Calculated properties

Task: estimate the DFT (r2SCAN) result for In substituting for Sc (site 2 of 2) in Sc2AlN3 (space group Pmmn) (1 in 16).
Answer: calculated largest E_g near the Fermi energy 1.001 eV and calculated occupied-unoccupied gap 1.001 eV

Task: estimate the HSE12s result for a 2D sheet of ditungsten trinitride (space group P6_3/mmc) (2 monolayers).
Answer: DOS within ~0.2 eV of E_F 0.288 states/eV per atom

Task: estimate the DFT (r2SCAN) result for La3Y3P2As4 (space group C2).
Answer: DOS within ~0.4 eV of E_F 0.084 states/eV per atom and ΔH_mix relative to La3PAs2 (Immm) and Y3PAs2 (Immm) 24.66 meV per atom

Task: estimate the DFT (r2SCAN) result for SrPtZn (space group Pnma).
Answer: formation energy per atom -0.77 eV per atom